First-principles data

LDA predicts that In2AuTi3 (P4/mmm, no. 123) (-1.5% (001) biaxial strain) has a density of states within about 0.2 eV of the Fermi level of 0.996 states/eV per atom.
HSE03 predicts that Ru6TiSi5 (Cmmm, no. 65) has a computed band gap of 0.00 eV.
PBEsol gives PtS (P4_2/m, no. 84) (under biaxial strain of +2% in the (100) plane, other dimensions fixed) (remark: doubtful: two programs disagree under PBEsol) an energy relative to the unstrained cell of 14.70 meV/atom.
r2SCAN gives PbSiGe6 (I-4, no. 82) (-1.5% (110) biaxial strain) a strain normal to the (110) plane of 0.739 %.
vdW-DF2 predicts that TiGeO4 (I-4, no. 82) (with the lattice vectors of SiGeO4) has an elastic constant C33 of 33.57 GPa, an elastic constant C44 of 6.29 GPa, a Poisson's ratio (Hill average) of 0.401, a longitudinal speed of sound in a polycrystal of 3.274 km/s, a transverse speed of sound in a polycrystal of 1.333 km/s and an elastic Debye temperature of 178.7 K.
PET-MAD-S 1.6+D3(BJ) (machine-learned potential) gives Zn2HgBe2Te5 (I-4m2, no. 119) an energy of formation of -0.42 eV/atom.
r2SCAN gives Pd3Fe5Cr2 (P2/m, no. 10) ([001], [010] shear strain component = +1.12%) a shear stress of 0.805 GPa.
WC gives BeMnS2 (I-42d) (at 4.5 GPa) (remark: doubtful) a mean electron mass of 2.53 m_e.
HSE06 predicts that MnCr2O8 (P-3) (spins up-up-down) has a net moment of 0.09 μB/atom.
PBEsol predicts that Ta2Ba3NaO9 (P-3m1, no. 164) has a density of states within about 0.4 eV of the Fermi level of 0.651 states/eV per atom.
r2SCAN predicts that Ni2Ti3Cu3Al2 (Pm) has an energy of formation of -0.22 eV/atom.
PBEsol predicts that MnMgO3 (Cmcm, no. 63) (remark: not the ground state) has a lattice constant a of 5.286 Å, a lattice constant b of 9.739 Å, a lattice constant c of 5.250 Å, a density of 3.127 g/cm³ and a mean distance to the nearest neighbour of 1.805 Å.
PBEsol predicts that Pt2Si (Fm-3m, no. 225) has a density of states within about 0.2 eV of the Fermi level of 0.577 states/eV per atom and a mean Fermi velocity of 5.053 10⁵ m/s.
SevenNet-l3i5 (machine-learned potential) gives Ta2Mg4O9 (P3, no. 143) an elastic Debye temperature of 386.6 K.
LDA predicts that PdB2F8 (C2/m, no. 12) (remark: doubtful: it includes the strain energy of another functional's geometry) has an energy of formation of -2.44 eV/atom.
Experiment gives unstrained CaTiO3 (Pnma) a band gap of 3.4 eV. CAM-B3LYP predicts that tetragonal CaTiO3 (I4/mcm) (-1.5% uniaxial strain along [110]) has a computed band gap of 6.90 eV.
evGW0@PBEsol gives Ga3Al4P6As (R3m) (+3.6% biaxial strain in the (0001) plane) a computed smallest direct gap of 1.913 eV.
GAM gives FePSe (P2_1/c, no. 14) (under uniaxial strain of -1.5% in the [001] direction) a hole mass (harmonic mean over directions) of 0.958 m_e.
LDA gives SnGeO4 (Cmmm, no. 65) an elastic Debye temperature of 621.6 K.
PBEsol predicts that Cd4SiGe3N8 (P-4, no. 81) has a hole mass (harmonic mean over directions) of 1.113 m_e.
PET-OMat-S (machine-learned potential) gives Zn3Sc2Hf (P4/mmm, no. 123) a shear modulus (Hill average) of 42.14 GPa, a Young's modulus (Hill average) of 108.6 GPa, an elastic constant C11 of 114.4 GPa, an elastic constant C12 of 71.71 GPa, an elastic constant C13 of 72.12 GPa and an elastic constant C33 of 112.0 GPa.
r²SCAN+rVV10 predicts that V2PtGe4 (R-3m, no. 166) has a volume of 16.7 Å³/atom.
r2SCAN gives InPd5Zr4 (P4/mmm, no. 123) (under uniaxial strain of +1% in the [110] direction) a lattice constant a of 3.378 Å, a lattice constant c of 16.25 Å, a density of 9.061 g/cm³, a mean distance to the nearest neighbour of 2.854 Å, a shortest distance from Zr to its first shell of neighbours of 2.812 Å and a longest distance from Zr to its first shell of neighbours of 3.378 Å.
LDA gives GaAlPAs (Pmm2) a volume of 21.2 Å³/atom.
HSE06 predicts that Al3Ga4NP6 (R3m, no. 160) has a computed smallest direct gap of 1.222 eV.
r2SCAN predicts that a 2D sheet of TiHf3S8 (with the lattice vectors of Hf3TiSe8) has an ionization energy of 6.84 eV.
r2SCAN predicts that Nb2Ti3C4 (C2/m, no. 12) (-2.4% (010) biaxial strain) has a longest distance from Nb to its first shell of neighbours of 2.184 Å and a strain normal to the (010) plane of 1.301 %.
HSE06 gives AlGa7As2Sb6 (Pm, no. 6) (under biaxial strain of +2.4% in the (001) plane, other dimensions fixed) a computed band gap of 0.16 eV.
MGGAC predicts that Ta5Mn2 (I4/mmm, no. 139) has a density of states within about 0.2 eV of the Fermi level of 0.949 states/eV per atom, a spin polarisation near the Fermi level of -9.51 % and a largest spin moment on one atom of 3.556 μB.
PET-OMat-S (machine-learned potential) predicts that Pt7Co6Fe (C2/m, no. 12) has an energy of formation of -0.12 eV/atom.
r2SCAN gives Ag9Cr2Ti (P4/mmm, no. 123) a bulk modulus of 99 GPa.
BEEF-vdW gives Ti2TaS2Se4 (Cm, no. 8) (-1% (001) biaxial strain) a density of states within about 0.2 eV of the Fermi level of 0.441 states/eV per atom.